First-principles data

Compound & Symmetry & System & Theory & Remark & Result \\
\hline
amorphous TiSi2O6 & - & one HCl molecule, at one cell's bottleneck, in a ring of 3 Ti, 4 Si and 7 O atoms, centred 2.14 Å from the nearest atom of the undisturbed glass, closest contact H to O 1.67 Å, at the transition state & r2SCAN+rVV10 & a learned potential made the glass; for the intact gas, which may also react with the glass & highest harmonic normal-mode frequency of the gas species with the glass network fixed 2470 cm-1; harmonic vibrational frequency of the guest's 2nd highest mode with the glass atoms frozen 740 cm-1; 3rd largest harmonic wavenumber of the guest species with the host immobilized 530 cm-1; guest harm. vib. freq. (4th highest, glass fixed) 240 cm-1; guest harm. vib. freq. (5th highest, glass fixed) 200 cm-1 \\
adsorbate-free Re(0001) surface & - & ordered monolayer of the amine C8H19N (R-NH2 → RNH2*, R = octyl), 5.08 molecules per nm², 1 per cell & optB88-vdW on rev-vdW-DF2 geometries & not checked against measurements & energy of reaction per attached molecule starting from the unfunctionalised substrate and the gas (negative if downhill) -1.74 eV \\
bare Ti(0001) slab & - & O atom (in CH3O; bonded to C, and to 3 Ti of the surface) of reacted MeOH (split into CH3O (on Ti) and H (on Ti)), coverage 0.84 per nm² & r2SCAN on r2SCAN+rVV10 geometries & other products may be lower & initial-state Bader charge of O (no core hole) -1.31 e; O Bader charge (core-hole state, incl. hole charge) -0.82 e; number of electrons gained by the adsorbate on core-hole formation from Bader analysis, which overestimates the charge transfer 0.39 \\
Sn substituting for Co at the coincidence interface of Si-terminated CoSi$_2$(111) with two sheets of graphene & - & most stable site, one solute atom per 1.10 nm², matched at 3:7 surface cells, rotated by 10.9°, graphene strained by 0.1% and 0.1% & r2SCAN+rVV10 & an idealized interface, with no sites tried inside the graphene & r$_{min}$(Sn–Si) measured from the solute 2.57 Å; r$_{min}$(Sn–C) measured from the solute 3.25 Å; Bader charge of the tin solute 0.15 e; atomic volume of the Sn solute (Voronoi) 20.1 Å³ \\
near-interface Si-O bond (regular, non-defective) in SiO$_2$ on polar-face 4H-SiC, structural model 4 & - & 1.4 Å into the amorphous SiO2 from interface 1, the Si face, (0001), of 4H-SiC against SiO2, total charge 0, reaction: Si-O + H2 → Si-H + H-O & r2SCAN+rVV10 & one path at one site in one model; not checked against measurements & initial-state energy, E$_{IS}$, with the lone neutral site and H$_2$ in the gas phase as the energy zero -0.11 eV; transition-state energy relative to the isolated neutral site and gas-phase H$_2$ 2.20 eV; final-state energy, E$_{FS}$, with the bare neutral site and H$_2$ in the gas phase as the energy zero 1.30 eV \\
α-cristobalite SiO2(101) with 4.9 single silanols per nm² & - & reaction O-Mn(iPr-amd)* + N2H4 → O-Mn(NHNH2)* + HiPr-amd (co-reactant's ligand exchange; following O-H* + Mn(iPr-amd)2 → O-Mn(iPr-amd)* + HiPr-amd; the grafted Mn is bonded to one O and one OH of the surface; iPr-amd = N,N'-diisopropylacetamidinato), 1.63 nm² cell & transition-state theory on r2SCAN+rVV10 & this method missed its lab check on barriers; a barrierless path may exist; a lower path may exist; the products lie above the transition state & log10 r (r in s⁻¹ per free site), from the gas phase at 1 Torr and 400 °C 4.5; log10 k (s⁻¹) for barrier crossing from the adsorbed state, 100 °C 4.8; log10 k (s⁻¹) for barrier crossing from the adsorbed state, 200 °C 6.4; log10 k (s⁻¹) for barrier crossing from the adsorbed state, 300 °C 7.5; log10 k (s⁻¹) for barrier crossing from the adsorbed state, 400 °C 8.3 \\
near-interface trivalent silicon (two N back bonds, one O back bond), Si$_4$O$_5$N$_2$ on Si(001) & - & 1.9 Å into the amorphous Si4O5N2 from interface 1, total charge 0, reaction: Si-H + H2S → Si-SH + H2 & r2SCAN + harmonic transition-state theory & one path at one site in one model; an end point may not be fully relaxed; the products have a lower arrangement; only H's modes are counted; no tunnelling; not checked against measurements & k$_r$,H/k$_r$,D at 125 °C 1.7; k$_r$,H/k$_r$,D at 400 °C 1.8 \\
amorphous SiOC (9 at.% C, no H, modeled as Si$_{42}$C$_{10}$O$_{64}$) & - & reaction Si-C + H2S → Si-SH + H-C of one molecule with one Si-C bond, at one 1.89 Å bond picked as typical, with the attacked Si bonded to 2 O and 2 C, and the leaving C to 4 Si at angles of 82°, 112° and 120° to the bond & r2SCAN+rVV10 & this method missed its lab check on reaction energies; the glass is a bond-switching model & reaction Gibbs energy at 25 °C and 1 bar partial pressure of each gas 2.16 eV; reaction Gibbs energy at 400 °C and 1 bar partial pressure of each gas 2.82 eV; reaction Gibbs energy at 900 °C and 1 bar partial pressure of each gas 3.66 eV \\
intergranular diffusion of zinc along the Σ3(112)[1$\bar{1}$0] symmetrical tilt boundary of bcc molybdenum & - & - & DFT-r2SCAN & this method missed its lab check & E$_{segr}$ vs the solute in its ground-state site in bulk Mo (<0 = bound) -0.20 eV \\
OH adsorbed on fluorinated wurtzite ZnO(0001), with 5.6 bridging F per nm² & - & coverage 0.92 per nm², intact & r2SCAN+rVV10 & the program warned about an electronic state; a self-trapped state could be lower; the gap nearly closes, so it's sensitive to the cell and method; the slab has an unscreened polarization field & nonlocal dispersion component of E$_{ads}$ -0.11 eV; zero-point vibrational energy difference upon adsorption 0.14 eV; harmonic wavenumber of the highest-frequency adsorbate mode 3820 cm-1 \\
melt-quenched amorphous InGaZnO$_4$ (quench rate 270 K/ps) & - & H atom (neighbours Zn at 1.66 Å (which has 3 O), Zn at 1.69 Å (3 O); nearest O at 2.78 and 2.81 Å) at an O vacancy holding one H (charge 0; as H on metal; the missing O was bonded to 1 In and 3 Zn; nearest metals Zn at 1.9 Å, Zn at 2.1 Å, Zn at 2.3 Å, In at 2.5 Å and Ga at 3.7 Å) & HSE06 on r2SCAN geometries & a learned potential made the glass; the structure isn't a minimum in HSE06; this form is never the stable one in HSE06 & s contribution to the local spin moment in the PAW sphere 0.006 electrons \\
otherwise clean Si(001)-2×1, with its top layer of Ge & - & reaction CH2CH(CH3)2* → H* + CH2C(CH3)2(g) (β-hydride elimination; the group's β H atom goes to a surface Ge atom that is two bonds from its site) at the two atoms of one dimer (Ge-CH2CH(CH3)2 and Ge-H), 2.36 nm² cell & HSE06-D3(BJ)//r2SCAN+rVV10 & not checked against measurements; a state with two lone dangling bonds may have a lower, spin-polarized form & energy of the separated products relative to the initial state 1.94 eV; reaction energy to the adsorbed products, before desorption 0.92 eV; desorption energy of the gas-phase product 1.02 eV \\
tetragonal rutile SnO$_2$ & - & Fe$_\text{Sn}$, charge -1, 5 unpaired electrons & DFT-r2SCAN & - & minimum principal value of the onsite force-constant tensor Φ$_{ii}$ of the iron atom 10.1 eV/Å²; Fe self-force constant in the principal direction of intermediate stiffness 11.7 eV/Å²; on-site force constant of Fe along the stiffest direction 17.1 eV/Å² \\
amorphous indium-gallium oxide (1:2 In:Ga) & - & In atom (neighbours O at 2.05, 2.10, 2.12, 2.19 and 2.28 Å; nearest metal Ga at 3.05 Å; 2.29 Å from the defect) at an O vacancy with one H 3.7 Å away (charge 0; as H on metal; the missing O was bonded to 3 Ga; the metals nearest to the vacant site are Ga at 1.7 Å, In at 2.2 Å, In at 2.3 Å, In at 3.0 Å and Ga at 3.4 Å) & DFT-r2SCAN & a learned potential made the glass; this form is never the stable one in HSE06 & s contribution to the local spin moment in the PAW sphere 0.006 electrons; α minus β p-electron population in the atom's PAW sphere 0.005 electrons; d contribution to the atomic spin moment inside the PAW sphere 0.005 electrons \\
reaction Cu(dmap)2* → Cu(dmap)* + dmap* on Al-terminated θ-CuAl2(001) precovered with 2.7 C2H5 per nm² & - & 1.83 nm² cell, dmap: 1-dimethylamino-2-propoxide & harmonic transition-state theory on RPBE//rev-vdW-DF2 & the surface itself rearranges; an adsorbed state may be short-lived; the saddle has no imaginary mode on a rigid slab; may be too fast, as any rise to the separated fragments isn't counted & log10 k$_{fwd}$ (s⁻¹) at 200 °C 12.0; log10 k$_{fwd}$ (s⁻¹) at 300 °C 12.1; log10 k$_{fwd}$ (s⁻¹) at 400 °C 12.1 \\
bare Co(0001) slab & - & C atom (bonded to H, 2 C and Ru; C-C 1.42 Å, C-Ru 2.20 Å; one of 6 alike) of intact adsorbed (benzene)(1,3-cyclohexadiene)ruthenium, coverage 1.19 per nm² & PBEsol ΔSCF on r2SCAN+rVV10 geometries & not checked against measurements; partly dissociated, with a bond stretched by over 18%; a charge-transfer final state, so the main line may lie higher & core-level C 1s binding-energy shift (relative to C bonded to H, 2 C and Ru in gaseous Ru(C6H6)(chd), a mean over 6 such atoms, after adding the adsorbate-free surface's work function) -0.22 eV \\
amorphous indium-gallium oxide (1:5 In:Ga) & - & In atom (with a share of the trapped electrons; neighbours O at 2.09, 2.20 and 2.21 Å; nearest metal In at 2.80 Å; 2.71 Å from the defect) at interstitial H (charge -1; as a hydroxyl; nearest metals Ga at 2.3 Å, Ga at 2.6 Å, In at 2.7 Å, Ga at 2.8 Å and Ga at 3.1 Å) & LAK ΔSCF on r2SCAN geometries & not checked against measurements; a learned potential made the glass; metals trap two of the electrons, and in HSE06 such forms are almost never as stable as charge +1; without the cell's charged background, about 0.2 eV higher per unit of positive charge & ΔBE(In 3d) relative to the In mean in the defect-free film -0.60 eV \\
molybdenite (MoS$_2$) & P6$_3$/mmc & Re$_\text{Mo}$, net spin 0 μB at charge +1 and 1 μB at charge 0 & DD-r2SCAN & such values missed their lab check & relaxation energy in charge state +1, from the equilibrium geometry of charge state 0 0.24 eV; Huang–Rhys factor for lattice relaxation after the charge-state change 0 → +1, evaluated in charge state +1 12; effective vibrational quantum ħΩ at charge +1 along the generalized coordinate Q between charge states +1 and 0 20 meV; relaxation energy in charge state 0, from the equilibrium geometry of charge state +1 0.12 eV; Huang–Rhys factor for lattice relaxation after the charge-state change +1 → 0, evaluated in charge state 0 6.9; effective vibrational quantum ħΩ at charge 0 along the generalized coordinate Q between charge states +1 and 0 18 meV \\
C & Fd$\bar{3}$m & S$_\text{C}$–Si$_\text{C}$, charge -1, spin 1/2, about Cs symmetry, nucleus: Si with 3 C at 1.72 to 1.73 Å and 1 S at 1.93 Å, part of the defect, 2.73 Å from the atom with the most spin & r2SCAN on HSE06 geometries & - & Voronoi atomic spin population ρ 0.011 electrons \\
amorphous gallium-zinc oxide (1:5 Ga:Zn) & - & Ga atom (bonded to 4 O; 3.85 Å from the defect) at interstitial H (charge +1; as a hydroxyl; nearest metals Zn at 2.4 Å, Zn at 2.4 Å, Zn at 2.5 Å, Zn at 2.5 Å and Zn at 2.7 Å) & HSE06 on r2SCAN geometries & such values missed their lab check; a learned potential made the glass; the sign means little, as η is near 1 & ⁷¹Ga quadrupole coupling constant (C_Q) -12.9 MHz \\
zinc-blende AlAs & F-43m & interstitial F, charge -1, no free-carrier scattering & PBEsol (partly with r2SCAN force constants) + T-matrix and Boltzmann transport & the same calculation in r2SCAN missed its lab check on dopants that give free carriers; the defect's scattering is probably a little low & defect concentration at which κ$_{latt}$(300 K) is 10% below its defect-free value 6.8e+18 cm⁻³; defect concentration at which κ$_{latt}$(300 K) is 50% below its defect-free value 9.5e+19 cm⁻³ \\
ZrO$_2$ in the polar orthorhombic Pca2_1 structure with Mg replacing 3.12% of the cations and O vacancies on 1.56% (compensating) and 1.56% (uncompensated) of the O sites & - & stress-free, one quasi-random Zr31MgO62 cell, single domain, axis 1 the long one and 3 along the polarization as counted from fluorite & DFT-r2SCAN & not checked against measurements & stiffness coefficient C11 333 GPa; stiffness coefficient C22 367 GPa; stiffness coefficient C33 367 GPa; stiffness coefficient C23 122 GPa; stiffness coefficient C13 100 GPa; stiffness coefficient C12 129 GPa \\
added Mg atom in a-La$_2$Si$_2$O$_7$ & - & charge +2, Fermi level at mid-gap, mean over cells' lowest sites & DFT-r2SCAN & not checked against measurements; a learned potential made the glass; the glass settled further in some cells & incorporation energy with respect to bulk Mg -3.60 eV; solution energy relative to a free Mg atom -5.31 eV \\
reactant complex of the gas-phase reaction Ru(cyclo[CHCHCHCHN])(EtCp) + C6H5OH → Ru(OC6H5)(cyclo[CHCHCHCHN]) + EtCpH & - & singlet; second reactant: a molecular model of a phenolic hydroxyl; surface modeled: an oxidised carbon mask, or a resist; EtCpH: 1-ethylcyclopentadiene & PBE0-D3(BJ)//ωB97X-D3(BJ) & not checked against measurements & 298 K enthalpy referenced to the isolated reactants -53.4 kJ/mol \\
reaction of adsorbed HfCl$_4$ with adsorbed SiCl$_3$ to adsorbed HfCl$_3$ and adsorbed SiCl$_4$ on Si-terminated HfSi(210) (axes b < c < a) & - & - & rev-vdW-DF2 & this method puts whole depositions too far uphill & reaction energy for separately adsorbed reactants and products 2.32 eV \\
Hf(NEtMe)4 adsorbed on Ge(100)-(2×1), with one Cl on each dimer atom & - & coverage 0.39 per nm², intact & r2SCAN+rVV10 & the gap nearly closes, so it's sensitive to the cell and method; at best metastable, as a reacted form is lower in r2SCAN+rVV10 & adsorbate net charge from Bader analysis 0.16 e; adsorbate-induced shift of the vacuum level -0.30 eV \\
free-standing (100) slab of antipolar orthorhombic (Pbca) Hf$_{0.5}$Zr$_{0.5}$O$_2$ with 6 cation layers & - & indexed on a 10.0 × 5.2 × 5.1 Å cell, Hf and Zr in alternate planes, with 2 HCl taken up on each face per 27 Å² cell & r2SCAN+rVV10 & not checked against measurements; sensitive to the arrangement of H & absolute difference in E$_{vac}$ between the top and bottom surfaces 0.00 eV \\
bond cleavage in Si$_2$H$_6$* yielding SiH$_3$SiH$_2$* and H* on the Co/Si-terminated (100) facet of CoSi decorated with Si adatoms at 13.7 nm⁻² & - & 1.17 nm² cell & optB88-vdW//rev-vdW-DF2 & the same calculation in rev-vdW-DF2 missed its lab check on clean surfaces' barriers & E$_a$ from the adsorbed reactant 0.58 eV; E$_a$,rev (from separately adsorbed products) 1.67 eV; transition-state energy relative to the gas-phase reactant 0.09 eV \\
V & Im$\bar{3}$m & B bound to a monovacancy, B next to 14 V, including the vacancy's formation, B taken from B2H6 with release of H2 & RPBE on rescaled r2SCAN geometries & not checked against measurements; run without spin, though r2SCAN would give the crystal moments & E$_{sol}$ (no ZPE) 0.60 eV; dissolution energy with r2SCAN zero-point correction 0.22 eV \\
a Ga vacancy with added H near the interface of Al2O3 on As-terminated In0.5Ga0.5As(001) & - & 5.4 Å into the In0.5Ga0.5As from interface 1, the upper As-terminated (001) face of In0.5Ga0.5As against Al2O3 & DFT-HSE06 & one site in one model & net spin moment of the cell at charge -1 1 Bohr magnetons; closest-neighbor bond length of the H atom, to As, charge state -1 1.521 Å; IAO partial charge on H (charge state -1) 0.03 e; Hirshfeld spin on the main spin-bearing atom, As, q = -1 0.50 Bohr magnetons \\
adsorbed TaCl$_5$ reacting with adsorbed H to give adsorbed TaCl$_4$ plus adsorbed HCl on the Si-terminated (10$\bar{1}$2) surface of TaSi$_2$ precovered with 13.8 H per nm² & - & 1.53 nm² cell & harmonic transition-state theory on r2SCAN+rVV10//rev-vdW-DF2 & the same calculation in rev-vdW-DF2 missed its lab check on clean surfaces' barriers; the surface itself rearranges; the layer rearranges into a higher form than its reference, and a lower one may exist; the barrier may be too low, as DFT didn't follow the whole path; DFT didn't follow the whole path; may be too fast, as any rise to the separated fragments isn't counted & base-10 logarithm of the per-site forward rate constant in s⁻¹ at 200 °C and unit coverages -7.1; base-10 logarithm of the per-site forward rate constant in s⁻¹ at 300 °C and unit coverages -3.5; base-10 logarithm of the per-site forward rate constant in s⁻¹ at 400 °C and unit coverages -1.0 \\
ferroelectric orthorhombic HfO$_2$ & - & Sc$_\text{Hf}$–Sr$_\text{Hf}$, in its lowest form at each charge & DFT-HSE06 & the pair may not be bound; its two charges lie on unlike sites or axes; not checked against measurements & (-3/-1) defect level above the top of the valence band 1.63 eV; d(E$_T$ − E$_V$)/dp, -1/-3 level 8 meV/GPa; pressure dependence of the (-1/-3) level depth below E$_C$, d(E$_C$ − E$_T$)/dP 1 meV/GPa \\